tetragonal TaTi2Ge2 in P4/mbm, neutral point defect V_{Ta}, 30-atom cell by DFT (r2SCAN) -> mean outward relaxation of the nearest neighbours around the defect -0.073 Å, maximum host-atom displacement 0.143 Å
cubic V3Ti in Fm-3m, neutral point defect Va_{V} (next to 4 Ti and 4 V), 32-atom cell by DFT (r2SCAN) -> mean outward relaxation of the nearest neighbours around the defect -0.227 Å, maximum host-atom displacement 0.473 Å
orthorhombic PZO (PbZrO3) in Imma, neutral point defect Pb_{Zr}, 30-atom cell by hybrid DFT (HSE06) -> mean outward relaxation of the nearest neighbours around the defect 0.045 Å, maximum host-atom displacement 0.065 Å
monoclinic Al4Cu3Pt2 in P2/m, neutral point defect V_{Pt} (site 2 of 2), 36-atom cell by DFT (r2SCAN) -> mean outward relaxation of the nearest neighbours around the defect -0.079 Å, maximum host-atom displacement 0.227 Å
trigonal AlIn5As4Sb2 in P3m1, neutral point defect V_{In} (site 2 of 5), 36-atom cell by DFT (r2SCAN) -> mean outward relaxation of the nearest neighbours around the defect -0.213 Å, maximum host-atom displacement 0.396 Å
monoclinic AlIn7P4As4 in Pm, neutral point defect V_{In} (site 7 of 7), 32-atom cell by DFT (r2SCAN) -> mean outward relaxation of the nearest neighbours around the defect -0.041 Å, maximum host-atom displacement 0.515 Å
orthorhombic Al5Ti in Cmmm, neutral point defect V_{Al} (site 1 of 3), 36-atom cell by DFT (r2SCAN) -> mean outward relaxation of the nearest neighbours around the defect -0.021 Å, maximum host-atom displacement 0.103 Å
Cd3ZnSe2Te2 in Amm2, neutral Te-on-Zn antisite, 32-atom cell by DFT (r2SCAN) -> mean outward relaxation of the nearest neighbours around the defect 0.271 Å, maximum host-atom displacement 0.561 Å
La3Y2LuO9 in P3m1, neutral Lu-on-Y antisite (site 1 of 2), 30-atom cell by DFT (r2SCAN) -> mean outward relaxation of the nearest neighbours around the defect -0.026 Å, maximum host-atom displacement 0.028 Å
rhombohedral Zn4Cd3Te7 in R3m, neutral point defect V_{Te} (site 6 of 7), 42-atom cell by DFT (r2SCAN) -> mean outward relaxation of the nearest neighbours around the defect -0.422 Å, maximum host-atom displacement 0.706 Å
monoclinic Nb3Ti4 in P21/m, neutral point defect V_{Nb} (site 2 of 3), 28-atom cell by DFT (r2SCAN) -> mean outward relaxation of the nearest neighbours around the defect -0.091 Å, maximum host-atom displacement 0.698 Å
monoclinic Hg2Cd5Te7 in Cm, neutral point defect V_{Hg} (site 1 of 2), 42-atom cell by DFT (r2SCAN) -> mean outward relaxation of the nearest neighbours around the defect -0.233 Å, maximum host-atom displacement 0.250 Å
hexagonal lutetium trihydride, neutral point defect V_{H} (next to 9 H and 3 Lu), 24-atom cell by DFT-PBEsol -> mean outward relaxation of the nearest neighbours around the defect -0.016 Å, maximum host-atom displacement 0.438 Å
Mg4Sc5Al in P4/mmm, neutral Sc-on-Al antisite, 40-atom cell by DFT (r2SCAN) -> mean outward relaxation of the nearest neighbours around the defect 0.084 Å, maximum host-atom displacement 0.095 Å
cubic MgLi2Si in F-43m, neutral point defect V_{Mg}, 64-atom cell by DFT (r2SCAN) -> mean outward relaxation of the nearest neighbours around the defect -0.518 Å, maximum host-atom displacement 1.039 Å
monoclinic GaIn3Se2S2 in Pm, neutral point defect In_{Ga} (next to 1 In and 3 S), 32-atom cell by r²SCAN+D3(BJ) -> mean outward relaxation of the nearest neighbours around the defect 0.148 Å, maximum host-atom displacement 0.173 Å